Computed values

With rev-vdW-DF2, we obtain for the band of the bend of OH bonded to Si (the higher in wavenumber of 2 such; one mode per cell) at the reacting site before the step O-SiH2I* + H2O → O-SiH2(OH)* + HI (earlier: SiH2I2 binds at O-H and loses I as HI) on Q³ α-cristobalite SiO2(101) surface (4.9 SiOH nm⁻²) (cell covering 1.6 square nanometres) (remark: not checked against measurements) a surface-normal component of the infrared intensity per cell of 61 km/mol.
With rev-vdW-DF2, we obtain for the band of the Si-O stretch of OH bonded to Hf and Si (one mode per cell) at the reacting site after the step O-H* + HfCl4 → O-HfCl3* + HCl on Si(100)-(2×1), with one OH and one H on each dimer, and every OH on the same side of the row (1.2 nm² cell) (remark: not checked against measurements; the product may have lower forms) a surface-normal component of the infrared intensity per cell of 36 km/mol.
With rev-vdW-DF2, we obtain for the band of the Si-N stretch of NH2 bonded to Si (mixed with the motion of the slab's own bonds; one mode per cell) at the reacting site after the step N-H* + Hf(NMe2)4 → N-Hf(NMe2)3* + HNMe2 on (0001)-oriented β-Si3N4 with 6.0 NH2 and 6.0 NH surface species per nm² (cell covering 1.5 square nanometres) (remark: not checked against measurements; the product may have lower forms) a surface-normal component of the infrared intensity per cell of 1.7 km/mol.